{"formula": "tetragonal Zr4CP4", "sg": "I4/mmm", "case": "under biaxial strain of +0.75% in the (001) plane", "xc": "SevenNet-0 (machine-learned potential)", "lowest optical phonon at the zone centre (negative if imaginary) [cm⁻¹]": 22.12}